Calculated properties

Si-doped MgZnO₂ (Pmc2₁), 12.5% Si_Zn, 2.6×10²¹ cm⁻³, ordered (non-random) alloy, ordered array of neutral dopants, undoped-host r2SCAN cell, site point group Cs, SOC off; LAK on r²SCAN geometries (remark: not checked against measurements; the host is distorted throughout the cell; the conduction band edge is ill-defined); E(lowest split CBM level, doped) − E_CBM(undoped) -1.127 eV; unfolding weight of the lowest-energy CBM sublevel 51 %; change in energy on doping of the second-lowest level arising from the conduction band edge splitting 1.328 eV; spectral weight (split conduction band edge, 2nd-lowest level) 38 %